r²SCAN run on Al₄Cu₃Ni (Im-3m) finished: mass density = 5.91 g/cm3, E_hull (compound itself excluded from the hull) = 42 meV atom⁻¹, cohesive energy E_c = 4.17 eV per atom, DOS at the Fermi level = 0.20 per eV per atom
r²SCAN run on MoMn₃CoN₅ (P6₃mc) finished: mass density = 7.01 g/cm3, E_hull (compound itself excluded from the hull) = 54 meV atom⁻¹, cohesive energy E_c = 4.84 eV per atom, DOS at the Fermi level = 0.10 per eV per atom
r²SCAN run on NaPt2Cu3 (P6/mmm) finished: mass density = 10.87 g/cm3, E_hull (compound itself excluded from the hull) = 125 meV atom⁻¹, cohesive energy E_c = 4.13 eV per atom, DOS at the Fermi level = 0.39 per eV per atom
r²SCAN run on CeGdSb2 (R-3m) finished: mass density = 6.93 g/cm3, E_hull (compound itself excluded from the hull) = 3 meV atom⁻¹, cohesive energy E_c = 4.65 eV per atom, DOS at the Fermi level = 0.29 per eV per atom
r²SCAN run on Rh₃YSi₇ (R-3c) finished: mass density = 5.97 g/cm3, E_hull (compound itself excluded from the hull) = 5 meV atom⁻¹, cohesive energy E_c = 5.53 eV per atom, DOS at the Fermi level = 0.12 per eV per atom
r²SCAN run on ScBiO₄ (I4₁md) finished: mass density = 6.79 g/cm3, E_hull (compound itself excluded from the hull) = 40 meV atom⁻¹, cohesive energy E_c = 5.06 eV per atom
r²SCAN run on AlNi₃Fe₂ (P4/mmm) finished: mass density = 7.63 g/cm3, E_hull (compound itself excluded from the hull) = 48 meV atom⁻¹, cohesive energy E_c = 4.73 eV per atom, DOS at the Fermi level = 0.49 per eV per atom
PBEsol run on WTa₇Si₁₆ (P3₁21) finished: mass density = 9.28 g/cm3, DOS at the Fermi level = 0.40 per eV per atom
r²SCAN run on Hf₃Sc₂N₆ (C2/m) finished: mass density = 8.54 g/cm3, E_hull (compound itself excluded from the hull) = 54 meV atom⁻¹, cohesive energy E_c = 7.02 eV per atom
r²SCAN run on SrPdF6 (R-3) finished: mass density = 5.05 g/cm3, cohesive energy E_c = 3.95 eV per atom
r²SCAN run on Pd₁₅MnPS₁₅ (P1) finished: mass density = 6.44 g/cm3, E_hull (compound itself excluded from the hull) = 35 meV atom⁻¹, cohesive energy E_c = 3.99 eV per atom
r²SCAN run on CaB₂O₄(II) finished: mass density = 2.89 g/cm3, E_hull (compound itself excluded from the hull) = -11 meV atom⁻¹, cohesive energy E_c = 6.59 eV per atom; vs lab value: density 2.878 g/cm³ (calciborite)
r²SCAN run on NbSc₃O (Pm-3m) finished: mass density = 4.66 g/cm3, E_hull (compound itself excluded from the hull) = 127 meV atom⁻¹, cohesive energy E_c = 5.43 eV per atom, DOS at the Fermi level = 0.88 per eV per atom
r2SCAN+U run on MoPtO₄ (P2₁/c) finished: mass density = 6.02 g/cm3
r²SCAN run on Sr₁₂Bi₁₁Cu₁₂CmS₃₆ (Pm) finished: mass density = 5.59 g/cm3, E_hull (compound itself excluded from the hull) = 12 meV atom⁻¹, cohesive energy E_c = 3.95 eV per atom
r2SCAN+rVV10 run on LiAuF6 (R-3) finished: mass density = 5.69 g/cm3, E_hull (compound itself excluded from the hull) = -128 meV atom⁻¹, cohesive energy E_c = 3.01 eV per atom